Calculated properties

Formula; Symmetry; Method; Resistivity times mean free path along worst axis [×10⁻¹⁶ Ω m²]
Hf2Ti4Ga3C3; C2/c, #15; r2SCAN; 69.8
Pt3Ag4; C2/m, #12; r2SCAN; 20.1